Calculations on a Ga atom occupying a Ge lattice site (Ga_Ge) in GeSi5 (Amm2, no. 38) (on 1 of 12 sublattice sites) with HSE06 (remark: doubtful: it includes the strain energy of another functional's geometry) yield an energy of substitution of 0.61 eV.
With r2SCAN, we obtain for a Cd atom occupying a Pd lattice site (Cd_Pd) in Hf4PdGa (P4/mcc, no. 124) (on 1 of 4 sublattice sites) an energy of substitution of 1.98 eV.